Computed values

Formula	Symmetry	Theory	Remark	Energy of mixing ΔE$_{mix}$ (reference states: Sn$_3$Si$_4$C$_3$ and Ge$_3$Si$_4$C$_3$, both in space group Cm) [meV atom⁻¹]
monoclinic Sn$_2$GeSi$_4$C$_3$	Cm	LAK	doubtful: it includes the strain energy of another functional's geometry	16.78
monoclinic SnGe$_2$Si$_4$C$_3$	Cm	DFT (PBEsol)	doubtful: the cell and its end members may not have kept one structure	-11.23